First-principles data

- BaF2(110) (Fm-3m)/AlNbO4(110) (C2/m) heterojunction, lattice match 2: r2SCAN+rVV10 with HSE06 band edges valence offset (film less substrate) -1.51 eV, conduction offset (film less substrate) 2.21 eV
- Mg3Sb2(10-11) (P-3m1)/CdS(10-10) (P63mc) heterojunction: r2SCAN+rVV10 with HSE06 band edges valence offset (film less substrate) 1.96 eV, conduction offset (film less substrate) 0.288 eV